With rev-vdW-DF2, we obtain for CO$_2$(a) → CO(a) + O(a) on the Si-terminated (111) face of CoSi$_2$ (remark: this method missed its lab check; the barrier may be too low, as DFT didn't follow the whole path) an E$_{TS}$ − E$_{IS}$, with the adsorbed reactant as initial state of 0.81 eV and a saddle-point energy with respect to the gaseous reactant of 0.14 eV.

Calculations on an Al atom dissolved interstitially in amorphous Cu$_{50}$Ta$_{50}$ (starting positions at the largest voids, after relaxation, mean over sites) with r2SCAN meta-GGA (remark: this method missed its lab check; a learned potential made the glass; single hops understate the barrier to diffusion) yield a min E$_m$ (single hop) of 1.14 eV.

Calculations on vacancy-assisted Li migration in TiSi$_2$ (Fddd, No. 70) (substitutional on the Si site, paired with V_Si, lattice parameters a < b < c) with r2SCAN meta-GGA (remark: not checked against measurements; activation energies built on it missed their lab check) yield a migration barrier in all three dimensions of 1.13 eV and a highest transition-state energy among the impurity hops, referenced to the ground-state impurity–vacancy complex of 0.14 eV.

Calculations on single Sn atom on free-standing monolayer 1H-WS$_2$ with a single W vacancy with RPBE on r2SCAN+rVV10 geometries (remark: not checked against measurements; a trap on the path costs more to leave; leaving the opening costs more) yield a through-sheet diffusion barrier from where the atom lands of 1.18 eV.